Calculations on rhombohedral CdGaSbSe (R3m) (-1% (0001) biaxial strain) with GGA-PBEsol (remark: doubtful: the gap is so narrow that the bands may be crossed or inverted) yield a theoretical smallest direct gap of 0.091 eV.

With PBEsol+DMFT, we obtain for tetragonal Co4Ni (I4/m) a largest lasting moment of a d shell in the paramagnet of 0.885 μB, a largest instantaneous moment of a d shell of 1.647 μB and a mass enhancement of the quasiparticles of 2.452.

With r²SCAN, we obtain for double perovskite Sr2AlTaO6 (Fm-3m) (uniaxial strain ε = -2.4% along [001]) a volume of 11.7 Å³/atom.

With r²SCAN, we obtain for monoclinic CdN6 (C2) (under uniaxial strain of +2.4% in the [100] direction, other dimensions fixed) a mean distance to the nearest neighbour of 1.318 Å, a shortest distance from N to its first shell of neighbours of 1.145 Å and a longest distance from N to its first shell of neighbours of 1.200 Å.